Simulation summary

1. CuAgTiZr in #99: rev-vdW-DF2 (remark: doubtful: it includes the strain energy of another functional's geometry) energy of mixing from Ti2AgCu and Zr2AgCu in the P4mm structure 14.22 meV/atom